Simulation summary

PtCu [P63/mmc] by DFT (LDA) -> N(E) within ~0.2 eV of E_F 1.275 states/eV per atom, mean Fermi speed 2.615 10⁵ m/s
ThCr2Si2-type SrCo2Si2 [I4/mmm], on the lattice of LaCo2Si2 by DFT-PBEsol -> N(E) within ~0.2 eV of E_F 0.535 states/eV per atom